Computed values

At the optB88-vdW//rev-vdW-DF2 level, the step HCOOH* → HCOO* + H* on hfac-precovered Ru(0001) (1.3 hfac/nm²) (1.59 nm² cell, hfac: hexafluoroacetylacetonate) (remark: the same calculation in rev-vdW-DF2 missed its lab check on clean surfaces' barriers; the clean surface's cell may differ in width) shows a change in transition-state energy from the clean surface, with both energies relative to the gas of -0.10 eV.
At the rev-vdW-DF2 level, the reaction N2H4* + F* → NH2NH* + HF* on Mo(321) precovered with 10.8 F per nm² (1.11 nm² of surface per periodic cell) (remark: this method missed its lab check on clean surfaces' barriers; it binds differently on the clean surface) shows a change in transition-state energy from the clean surface, with both energies relative to the gas of 1.32 eV.